Mn at an interstitial site (Mn(i)) in ordered Ga0.875Al0.125As in F-43m (alloy with an ordered atomic arrangement) was studied in HSE06 (remark: a lower state may be missing; spin-orbit coupling matters here, and is left out; less sure for a partly filled d or f shell; this method missed its lab check), where its transition level above valence band (+2/+1) equals 1.12 eV and its transition level below conduction band (+2/+1) equals 0.36 eV. Within transition-state theory on RPBE//r2SCAN+rVV10, the ligand transfer F* + PCl3 → Cl* + PFCl2, which hands Cl to a top Ga atom (originally bonded to 3 F and 2 O) on β-Ga2O3(010) slab with a fluorinated surface holding 11.6 F per nm² (1.37 nm² supercell) (remark: r2SCAN+rVV10 missed its lab check on barriers; the surface is metastable, as it has a lower form) is found to have a log10 of the rate of crossing the barrier in s⁻¹ (from the gas at 1 Torr, per free site, 150 °C) of -12.7, a log10 of the rate of crossing the barrier in s⁻¹ (from the gas at 1 Torr, per free site, 250 °C) of -10.1 and a log10 of the rate of crossing the barrier in s⁻¹ (from the gas at 1 Torr, per free site, 350 °C) of -8.3. Within HSE06, a Ge–N defect pair (Ge(Ga)–N(i)) in wurtzite GaN (net magnetization 2 μB (q = +2), 1 μB (q = +1)) (remark: the pair isn't bound at some charges; such values missed their lab check) is found to have a relaxation energy (charge +2, from the geometry of charge +1) of 0.81 eV, a Huang Rhys factor (charge +2, from the geometry of charge +1) of 19, an effective phonon energy (charge +2, along the +2/+1 configuration coordinate) of 39 meV, a relaxation energy (charge +1, from the geometry of charge +2) of 0.85 eV, a Huang Rhys factor (charge +1, from the geometry of charge +2) of 19 and an effective phonon energy (charge +1, along the +2/+1 configuration coordinate) of 42 meV. the gas-phase reaction CoCp(CO)2 + SiCl(OSiH3)3 → CoCl(CO)2 + Si(OSiH3)3(cyclo[CHCHCHCHCH]) (second reactant: a molecular model of a chloride; surface modeled: silica) was studied in transition-state theory with Eckart tunneling on ωB97M-V//ωB97X-D3(BJ) (remark: not checked against measurements; needs a change of spin, so may be far slower; another path, which needs no crossing of spins, may set the rate), where its log10 of the reaction probability per collision (100 °C, triplet path, high-pressure limit) equals -24.4, its log10 of the reaction probability per collision (200 °C, triplet path, high-pressure limit) equals -20.7, its log10 of the reaction probability per collision (300 °C, triplet path, high-pressure limit) equals -18.1 and its log10 of the reaction probability per collision (400 °C, triplet path, high-pressure limit) equals -16.3. Within r2SCAN ΔSCF on r2SCAN+rVV10 geometries, a surface O atom (bonded to H and 3 Zn; level with the adsorbate-free surface's top heavy atom) beside the adsorbed product of the step MeOH → OMe* + H* (MeOH dissociates at a bond to H) on bare wurtzite ZnO(10-10) (coverage 0.75 per nm²) (remark: the product may have lower forms) is found to have a core-level O 1s binding energy (from the vacuum level of the adsorbate-free surface, calibrated to one measured line) of 537.53 eV, a core-level O 1s binding-energy shift (relative to the substrate's own line) of 2.06 eV, an initial-state part of the O 1s shift (relative to the substrate's own line) of 0.96 eV and a final-state (screening) part of the O 1s shift (relative to the substrate's own line) of 1.10 eV. Within r2SCAN, Ru in Fm-3m (in uniaxial strain normal to (111), lateral lattice held) (remark: run without spin, though a magnetic state lies lower at the highest stress; past the first instability in r2SCAN) is found to have a volume change (at 6% tensile strain) of 6.0 %, a volume change (at 9% tensile strain) of 9.0 %, a volume change (at 12% tensile strain) of 12.0 %, a volume change (at 15% tensile strain) of 15.0 %, a volume change (at 18% tensile strain) of 18.0 % and a volume change (at 21% tensile strain) of 21.0 %. An In atom (in C2H6In; bonded to 2 C, and to 2 Ge of the surface) of the adsorbed product of the step InMe3 → InMe2* + Me* on clean (100) surface of germanium with p(2×2) ordering of buckled dimers (adsorbed at a surface density of 0.78 × 10¹⁴ per cm²) was studied in HSE06 ΔSCF on r2SCAN+rVV10 geometries (remark: not checked against measurements; the product may have lower forms), where its core-level In 3d5/2 binding-energy shift (relative to In bonded to 3 C in gaseous InMe3) equals -1.95 eV. a cluster of 3 Cu atoms on adsorbate-free Si(100) in the p(2×2) buckled-dimer reconstruction (lowest-energy isomer identified, without surface reaction) was studied in r2SCAN+rVV10 (remark: this method missed its lab check; may include a change of the surface itself; an atom lies within the surface; includes the cost of raising sunken adatoms to the surface; the intact adatom is only metastable), where its binding energy per atom against isolated adatoms (positive if bound) equals 0.09 eV and its energy to detach one atom as an isolated adatom equals 0.32 eV. An O atom (bonded to 1 In and 2 Ga; 3.26 Å from the defect) at an O vacancy (charge 0; the missing O was bonded to 2 In and 1 Ga; nearest metals Ga at 1.6 Å, In at 2.0 Å, In at 2.6 Å, In at 3.1 Å and In at 3.4 Å) in amorphous ternary oxide containing indium and gallium in a mole ratio of 2 to 1 was studied in r2SCAN (remark: not checked against measurements; a learned potential made the glass; with the core hole its sign may differ), where its initial-state O 1s binding-energy shift (relative to its element's mean in the defect-free film) equals 0.09 eV and its initial-state O 1s binding-energy shift (relative to the same atom without the defect) equals -0.18 eV. The ligand transfer F* + Ga(CH3)3 → CH3* + GaF(CH3)2, which hands CH3 to a top In atom (originally bonded to 6 F) on InF3(01-12) (1.17 nm² supercell) was studied in HSE06-D3(BJ)//r2SCAN+rVV10 (remark: not checked against measurements), where its reaction energy (from the separated reactants to the separated products) equals 0.19 eV, its reaction energy (from the separated reactants to the adsorbed products, before desorption) equals -1.22 eV and its desorption energy of the gaseous product equals 1.40 eV. Within RPBE, O diffusion along the Σ9 (114)[1-10] symmetric tilt grain boundary in fcc Cu (remark: the same calculation in r2SCAN missed its lab check) is found to have an activation energy including any defect formation (along [1-10]) of 0.37 eV, an activation energy including any defect formation (along [22-1]) of 0.90 eV, an activation energy in the easiest direction minus the bulk's of -0.10 eV and an activation energy in the easiest direction minus the bulk's, plus the segregation energy of -0.66 eV. the gas-phase dissociative electron attachment e⁻ + BCl2(iPr-amd) → BCl2⁻ + iPr-amd (iPr-amd: N,N'-diisopropylacetamidinato) was studied in PBE0-D3(BJ)//ωB97X-D3(BJ) (remark: not checked against measurements), where its thermochemical threshold energy at 0 K equals 4.15 eV. An Er-for-B substitution in Al7BN8 in Cm, no. 8 (ordered alloy, chemical potentials vs. elemental references: 0 eV (Er), 0 eV (B)) was studied in r2SCAN with HSE06 band edges (remark: not converged with the cell's size; the guest's 4f shell is frozen; not checked against measurements), where its formation energy with Fermi level at valence band top (charge 0) equals -2.31 eV and its formation energy with Fermi level in mid gap equals -2.31 eV. Within HISS, the V-for-Si substitution in the near-interface region of SiO2 on polar-oriented 4H-SiC (1.3 Å into the 4H-SiC from interface 2, the C face, (000-1), of 4H-SiC against SiO2, at a site bonded to 4 C, Fermi level at the VBM of 4H-SiC, against bcc V and Si) (remark: one site in one model; includes a wider rearrangement of the stack; not converged with the cell's size; a hybrid's energy for a metal is a doubtful reference; not checked against measurements) is found to have a formation energy (charge -2) of 7.91 eV and a formation energy (charge -3) of 11.41 eV. A N–vacancy defect pair (N(P)–V(P)) in ZB InP (charge +1, C1 symmetry, local vibrational mode: the 2nd highest of 3) was studied in PBEsol at r2SCAN's lattice (remark: the structure may be metastable in r2SCAN), where its harmonic wavenumber (64-site cell, one k-point) equals 409 cm-1. An O atom (neighbours In at 2.08 Å (which has 6 O), In at 2.12 Å (5 O), In at 2.22 Å (6 O)) in low-density amorphous structure of InGaZnO4 at 5.53 grams per cubic centimetre (defect-free, melt-quenched sample 5, broadened by 1 eV, energy scale aligned to the experimental peak of ZnO) was studied in r2SCAN with half a core hole (remark: not checked against measurements; a learned potential made the glass), where its peak cross-section of the O K-edge absorption (1st of 3 peaks) equals 1.25 Mb, its peak cross-section of the O K-edge absorption (2nd of 3 peaks) equals 1.04 Mb and its peak cross-section of the O K-edge absorption (3rd of 3 peaks) equals 0.55 Mb. rock salt GaN with Mg on 25% of the cation sites and Sn on 25% of the cation sites (stress-free, one quasi-random Ga24Mg12Sn12N48 cell) was studied in PBEsol (remark: not checked against measurements), where its lattice constant a equals 4.361 Å. the reaction cyclo[C(CH2O)CHCHCHCH]* → cyclo[C(CHO)CHCHCHCH]* + H* on Ir(100) was studied in RPBE//rev-vdW-DF2 (remark: not checked against measurements), where its reaction energy (each species adsorbed separately) equals -0.07 eV. A free-standing [110] nanowire (d = 0.77 nm) of Al3Os2 in I4/mmm (15-atom Al9Os6 repeat unit) was studied in r2SCAN (remark: magnetic here, unlike the bulk, perhaps spuriously), where its mean change in bond length on relaxing from the ideal cut equals -1.8 % and its largest distance between nuclei across the wire equals 6.9 Å. the fragmentation of surface-bound Al(CH3)3 into Al(CH3)2 and CH3 adsorbates on Al-terminated RuAl(100) after preadsorption of 13.0 × 10¹⁴ F atoms/cm² (supercell area of 1.07 nm²) was studied in optB88-vdW//rev-vdW-DF2 (remark: the same calculation in rev-vdW-DF2 missed its lab check on clean surfaces' barriers; the surface itself rearranges; the layer rearranges into a higher form than its reference, and a lower one may exist; any barrier to entering the layer is left out; an earlier saddle may be higher), where its energy of the transition state relative to the gas-phase reactant equals -1.09 eV. Within r2SCAN ΔSCF, N on O's site next to Si on Hf's site in HfSiO4 in I41/amd (charge +3, atom: Si with 4 O at 1.65 to 1.98 Å and 1 N at 1.85 Å, part of the defect) (remark: such values missed their lab check; the frozen core may make Si's shifts 10 to 20% too large) is found to have a core-level Si 2p binding-energy shift (relative to the perfect crystal) of 2.53 eV, an initial-state part of the Si 2p shift (relative to the perfect crystal) of 2.77 eV and a final-state (screening) part of the Si 2p shift (relative to the perfect crystal) of -0.24 eV. Sb-substituted diamond (Fd-3m, Sb/(Sb+C) = 0.781%, Sb content 1.4×10²¹ cm⁻³) (periodic neutral impurities, r2SCAN lattice of the undoped host, spin-orbit coupling neglected) was studied in HSE06 on r2SCAN geometries (remark: not checked against measurements), where its Fermi level above the conduction band edge equals 0.254 eV. Within HSE06 on r2SCAN+rVV10 geometries, (Ca, Nb)-codoped t-ZrO2 (P42/nmc) with dopants on 3.12% and 6.25% of cation sites, respectively (fully relaxed Zr29Nb2CaO64 supercell, one special quasi-random structure) (remark: not checked against measurements) is found to have a highest filled level relative to the polar Pca21 phase's (aligned at the anions) of -0.16 eV and a lowest empty level relative to the polar Pca21 phase's (aligned at the anions) of 0.19 eV. Within HSE06, an O atom (bonded to 3 Al at 1.77 to 1.83 Å; 4.0 Å from the defect's centre; 3.0 Å into the amorphous Al2O3 from the interface) at an O vacancy (charge +2; 2.6 Å into the amorphous Al2O3 from the interface) in a stack of amorphous-Al2O3/β-Ga2O3(-201) stack (remark: one small model of the interface; the glass has partly ordered; includes a wider rearrangement of the stack) is found to have an intrinsic-atomic-orbital (IAO) charge of O (ground state) of -0.89 e. MoCp2Cl2 adsorbed on Mo(110) precovered with 9.1 NH per nm² (1.75 nm² cell) was studied in rev-vdW-DF2 (remark: this method missed its lab check on clean surfaces; the layer rearranges into a higher form than its reference, and a lower one may exist; an adsorbed state may be short-lived; it may split as it lands; the layer has a lower arrangement that the search missed; it binds differently on the clean surface), where its change in adsorption energy from the clean surface (positive if weaker) equals 1.73 eV. Within r2SCAN+rVV10 on rev-vdW-DF2 geometries, an ordered monolayer of the amine C4H11N (R-NH2 → RNH2*, R = butyl) on clean rutile GeO2 (110) surface (4.2 molecules/nm², 3 per cell) (remark: not checked against measurements; sensitive to the slab's thickness; not every molecule is bonded to the surface) is found to have a reaction energy per molecule (from the uncoated surface and the gas, negative if favourable) of -1.81 eV. Within ωB97X-D3(BJ), an intermediate of the gas-phase protolysis Pt(CH3)3Cp + HBr → Pt(CH3)2CpBr + CH4 (spin multiplicity 1, reacting bonds limited to the existing Pt-C and the new H-C) is found to have a H-C distance (bond that the reaction forms) of 1.15 Å and a H-C Mayer bond order (bond that the reaction forms) of 0.72. Within RPBE//rev-vdW-DF2, the reaction SiICH2CHCH2* → SiCH2CHCH2* + I* on Co/Si-terminated CoSi2(110) (remark: the surface itself rearranges) is found to have an activation barrier from the adsorbed reactant of 0.83 eV. Within ωB97M-V//ωB97X-D3(BJ), gaseous Y(NEtMe)(OH) (name: (ethylmethylamido)(hydroxo)yttrium) (remark: not checked against measurements) is found to have an adiabatic electron affinity of 0.74 eV. Within HISS, Fe on the La site (Fe(La)) in hexagonal La2O3 in P-3m1 (net magnetization 4 μB (q = -1), 3 μB (q = -2)) (remark: it has rearranged away from the named sites; a lower electronic state was found; the carrier changes its orbital on the way; a real capture probably passes through an excited state; one vibration describes it poorly; from an extrapolated curve; such barriers missed their lab check, and real ones can be far lower) is found to have a classical capture barrier from the configuration-coordinate curves (electron capture at charge -1) of 0.24 eV. Within r2SCAN, Al substituting for Si at the (211) twin boundary in C11b WSi2 (substituting on the most compressed Si site, one solute atom per 0.85 nm²) (remark: not checked against measurements) is found to have a segregation energy from a substitutional site in bulk WSi2 (negative if bound) of 0.38 eV. the reaction SiHCl3* → SiHCl2* + Cl* on Si-terminated MnP-type RhSi(011) (axes b < a < c) precovered with 7.6 Cl per nm² (1.58 nm² cell) was studied in r2SCAN+rVV10//rev-vdW-DF2 (remark: the same calculation in rev-vdW-DF2 missed its lab check on clean surfaces' barriers; the layer rearranges into a higher form than its reference, and a lower one may exist; the clean surface's value is doubtful; it binds differently on the clean surface), where its energy of the transition state less that on the clean surface, both relative to the gas equals 2.19 eV.